tetragonal SmNi2Sb2 [P4/nmm] by r²SCAN => formation energy per atom -0.66 eV/atom
BaLiBS$_{3}$ [P2$_{1}$/c] by r²SCAN => theoretical density 3.21 g/cm³, decomposition energy (negative if stable) -16 meV atom⁻¹, cohesive energy 4.59 eV/atom
Ga$_{2}$BaGeS$_{6}$ (1 0 0) [P1] by r²SCAN (remark: may be polar) => surface energy γ 0.56 J/m^2
CuLa$_{2}$O$_{4}$ (1 1 0) [Cmce] by r²SCAN => E$_{vac}$ − E$_{F}$ 3.08 eV
Ti$_{2}$MnMgO$_{6}$ [R3] by r²SCAN+U+rVV10 => formation energy per atom -3.05 eV/atom
Ga2GeS [I-42d] by r²SCAN+rVV10 => contribution of {001} to the surface area of the equilibrium crystal shape (ECS) 1 %
IrNiO$_{4}$ [Cmmm] by r²SCAN => max. atomic moment 1.47 μB, saturation magnetic polarisation J$_{s}$ 0.00 T, abs(P(E$_{F}$)) 0.00 %, magnetic energy difference ΔE = E$_{other}$ − E$_{FM}$ (lowest-energy other order) -16 meV per magnetic atom
LuIn2 [Cmmm] by r²SCAN+rVV10 => formation energy per atom -0.49 eV/atom